Calculated properties

the surface reaction SiCl2N(CH3)2(ad) → N(CH3)2(ad) + SiCl2(ad) on Si-terminated TiSi2(021) (C49 phase, axis order a < c < b) was studied in harmonic transition-state theory on RPBE//rev-vdW-DF2 (remark: the barrier may be too low, as DFT didn't follow the whole path), where its log10 of the rate constant of the forward reaction in s⁻¹ at 200 °C equals 10.3, its log10 of the rate constant of the forward reaction in s⁻¹ at 300 °C equals 10.9, its log10 of the rate constant of the forward reaction in s⁻¹ at 400 °C equals 11.3 and its log10 of the reverse rate coefficient in s⁻¹ per surface site at 300 °C, for unit coverages of the reacting species equals 7.7. Within DFT-LDA, monoclinic (P21/c) Hf0.5Zr0.5O2 with Si on 6.25% of the cation sites (clamped to the polar phase's (111) plane at -2% biaxial strain, in its own lowest orientation, one quasi-random Hf15Zr15Si2O64 cell) (remark: not checked against measurements; the monoclinic phase is strongly distorted) is found to have a smallest pseudocubic lattice constant of 4.971 angstrom, a length of the middle pseudocubic axis of 5.098 angstrom and a longest edge of the pseudocubic cell of 5.297 angstrom. the gas-phase reaction Ni(tmeda)Cl2 → Ni(CH3N(CH2)CH2CH2N(CH3)CH3)Cl + HCl (tmeda: tetramethylethylenediamine) was studied in ωB97M-V//PBE0-D3(BJ) (remark: not checked against measurements; a ground state's spin is unsure), where its ΔHr(T = 298 K) equals 243.8 kJ mol⁻¹. Vacancy-mediated silicon diffusion in Cu [Fm-3m, no. 225] (replacing copper, with a copper-site vacancy as its partner) was studied in r2SCAN meta-GGA (remark: this method missed its lab check on differences between solutes), where its Q with thermal equilibrium vacancies equals 1.79 eV and its Ea for diffusion at constant cv equals 0.63 eV. A surface Hf atom (bonded to 6 O, and to P of the adsorbate; 1.1 Å below the adsorbate-free surface's top heavy atom) beside intact adsorbed PH3 on clean m-HfO2(-111) (surface coverage 0.76 nm⁻²) was studied in PBEsol ΔSCF on r2SCAN+rVV10 geometries (remark: its lab check passed, but had no case like this; less sure for a transition metal in a compound), where its hafnium 4f7/2 core-electron binding energy shift (ΔCEBE) from the same level in the substrate equals 0.19 eV. Within DFT (PBEsol), the point defect Ir(Co) in Co [Fm-3m, no. 225] is found to have a local magnetic moment on the solute atom of 0.5 μ_B and a ΔM_tot (defective minus pristine cell) of -1.1 μ_B. Within HSE06 on r2SCAN+rVV10 geometries, wurtzite-type Al0.67Sc0.33N with lutetium substituted on 8.33% of the cation sites (relaxed lattice parameters and positions (zero stress), one Al28Sc16Lu4N48 SQS, no configurational averaging) (remark: this method missed its lab check) is found to have a calculated Eg (counting any defect levels) of 4.43 eV. An ordered monolayer of the carboxylic acid C5H10O2 (R-COOH → RCOO* + H*, R = butyl, H* on a surface anion) on bare (101) surface of anatase TiO2 (2-molecule cell, 3.45 molecules/nm²) was studied in rev-vdW-DF2 (remark: this kind of calculation missed its lab check), where its SAM thickness (uncoated surface's top atom to molecules' top atom, H atoms excluded) equals 4.4 angstrom. Within DFT-LDA, the antipolar Pbca polymorph of ZrO2 containing 12.5% aluminum in its cation sublattice and 6.25% fluorine in its anion sublattice (relaxed lattice parameters and positions (zero stress), one Zr28Al4O60F4 SQS, no configurational averaging) (remark: not checked against measurements; the polar phase is strongly distorted; a more distorted form of the stress-free polar phase is lower) is found to have a relative energy with respect to the ferroelectric Pca2_1 phase of 0.7 meV per formula unit. Within harmonic transition-state theory on RPBE//rev-vdW-DF2, the reaction Ti(N(CH3)2)2(NH)Cl* → Ti(N(CH3)2)2(NH)* + Cl* on N/Ti-terminated TiN(100) is found to have a log10 of the rate constant of the forward reaction in s⁻¹ at 200 °C of 4.6, a log10 of the rate constant of the forward reaction in s⁻¹ at 300 °C of 6.2, a log10 of the rate constant of the forward reaction in s⁻¹ at 400 °C of 7.3 and a log10 of the reverse rate coefficient in s⁻¹ per surface site at 300 °C, for unit coverages of the reacting species of 7.4. MoOCl4* dissociation to MoCl4* + O* on B/Mo(110) with 23.2 B atoms/nm² (surface cell area 1.12 nm²) was studied in rev-vdW-DF2 (remark: an earlier saddle may be higher), where its d(Mo–O) at the transition state for the bond being cleaved equals 3.76 angstrom, its imaginary frequency of the transition state (magnitude, rigid slab) equals 10 cm^-1, its Bader charge on the adsorbate in the transition state (net) equals -1.50 e and its zero-point vibrational energy correction to the forward reaction barrier equals -0.01 eV. Within r2SCAN meta-GGA, a free-standing 1.94 nm thick (100) film of RhAl [Pm-3m] (13 atomic layers, both faces Al-terminated) (remark: magnetic here, unlike the bulk, perhaps spuriously) is found to have a g(EF), electronic density of states per atom at the Fermi level of 0.322 states/(eV atom). The V(Mg)–B(Mg) center in rock salt MgO (most stable geometry for each charge state) was studied in DD-r2SCAN (remark: not checked against measurements), where its lowest principal value of the elastic dipole tensor for q = -1, EF = E_VBM (positive = expansive) equals -3.2 eV, its median eigenvalue of Pij for q = -1 and EF = Ev (positive = lattice expansion) equals 0.4 eV and its largest eigenvalue of the defect force-dipole tensor at charge -1, with the Fermi level at the valence band edge (positive when the defect expands the lattice) equals 8.1 eV. Within detailed balance with unit sticking on rev-vdW-DF2, Pt(MeCp)(CH3)3 adsorbed on Pt(111) (remark: this method missed its lab check on binding energies) is found to have a base-10 logarithm of the desorption rate constant in s⁻¹ at 200 °C of 3.3, a base-10 logarithm of the desorption rate constant in s⁻¹ at 300 °C of 6.0 and a base-10 logarithm of the desorption rate constant in s⁻¹ at 400 °C of 7.8. Within HSE06 hybrid DFT, the point defect O(P) in zinc blende InP (charge state q = 0, spin S = 1/2) is found to have an oxygen–indium distance for the 4 closest indium neighbors of 2.32 angstrom and a stretching force constant between oxygen and each of its 4 nearest indium atoms of 1.9 eV/Å². zinc blende AlN doped with 50% Y on the cation sites (relaxed lattice parameters and positions (zero stress), one Al24Y24N48 SQS, no configurational averaging) was studied in r2SCAN+rVV10, where its volume per cation equals 27.54 Å3. The reaction C4H10O3P* + H2 → BuPO3H2 + H* at a full inhibitor layer of butylphosphonic acid (bound by BuPO3H2 + OH* → PC4H10O3* + H2O; 4.7 per nm²) on amorphous Ta2O5 with 4.7 OH per nm² (1.27 nm² cell, gas at 10 Pa) was studied in transition-state theory on rev-vdW-DF2//r2SCAN+rVV10 (remark: r2SCAN+rVV10 missed its lab check on layers' densities and losses; one patch of a glass that a learned potential made; the loss may only thin the layer; the reference surface relaxed to a lower form; the slab has a lower form), where its log10(net TOF / s⁻¹) at 150 °C, without competing reactions equals -18.6, its log10(net TOF / s⁻¹) at 250 °C, without competing reactions equals -13.0, its log10(net TOF / s⁻¹) at 350 °C, without competing reactions equals -9.1 and its log10(net TOF / s⁻¹) at 450 °C, without competing reactions equals -6.4. Within rev-vdW-DF2, NHNH adsorbed on Ru(10-15) is found to have a change in zero-point vibrational energy (ZPVE) upon adsorption of 0.09 eV, a q_Bader(ads) of -0.60 e, an adsorbate-induced work function change, one adsorbate per 1.35 nm² of -0.33 eV and a highest harmonic wavenumber of the adsorbate of 3328 cm^-1. Within HISS, N_O in amorphous In-Ga-Zn-O (In:Ga:Zn = 1:4:1) (EF = EC, with ½N2 and ½O2 as reference states) (remark: a learned potential made the glass; not checked against measurements, and a related check on crystals missed; a single hole may be bound too weakly) is found to have a formation energy standard deviation among defect sites, charge 0 of 0.26 eV. the gas-phase dissociative electron attachment e⁻ + SnCl3(OtBu) → SnCl2(OtBu)⁻ + Cl was studied in r2SCAN-D4//ωB97X-D3(BJ) (remark: not checked against measurements), where its thermodynamic energy threshold E_thr at 0 K equals -0.09 eV. Within DFT-LDA, o-Hf0.5Zr0.5O2 (Pca2₁, polar) (epitaxially strained to the (111) plane of the polar phase at +1% biaxial strain, in its own lowest-energy orientation, single Hf16Zr16O64 SQS) (remark: not checked against measurements) is found to have a smallest pseudocubic lattice constant of 5.018 angstrom, a length of the middle pseudocubic axis of 5.030 angstrom and a longest edge of the pseudocubic cell of 5.220 angstrom. Within r2SCAN meta-GGA, polar orthorhombic (Pca21) Hf0.5Zr0.5O2 with Ce on 12.5% of the cation sites ((001) film at 0% biaxial strain, one quasi-random Hf14Zr14Ce4O64 cell, single domain, axis 1 the long one and 3 along the polarization as counted from fluorite) (remark: not checked against measurements) is found to have an elastic stiffness constant C44 of 84 GPa, an elastic stiffness constant C55 of 76 GPa and an elastic stiffness constant C66 of 112 GPa. A surface Ta atom (bonded to 5 N, and to O of the adsorbate; 0.3 Å below the adsorbate-free surface's top heavy atom; one of 2 alike) beside intact adsorbed MoO2Cl2 on distorted form of the adsorbate-free c-TaN(100) surface (surface coverage 0.65 nm⁻²) was studied in RPBE ΔSCF on r2SCAN+rVV10 geometries (remark: its lab check passed, but had no case like this; the thin slab distorts; the surface is metastable, as it has a lower form; the slab is probably too thin, so it may be 0.4 eV off), where its tantalum 4f7/2 core-electron binding energy shift (ΔCEBE) from the same level in the substrate equals 0.16 eV. Within r2SCAN meta-GGA, an O atom (of a hydroxyl; neighbours Ga at 1.96 Å (which has 4 O), Zn at 2.03 Å (4 O), In at 2.48 Å (5 O); H at 0.983 Å; 0.98 Å from the defect) at interstitial H (charge -1; as a hydroxyl; nearest metals Zn at 2.3 Å, Ga at 2.4 Å, Zn at 2.6 Å, Ga at 2.7 Å and Zn at 2.7 Å) in amorphous InGaZnO4 (remark: such values missed their lab check; a learned potential made the glass; the structure isn't a minimum in HSE06; it may ionize in a larger cell; metals trap two of the electrons, and in HSE06 such forms are almost never as stable as charge +1; includes a lasting rearrangement of the glass) is found to have a C_Q (e²qQ/h) of ¹⁷O of -5.10 MHz and a quadrupolar asymmetry parameter ηQ of 0.34.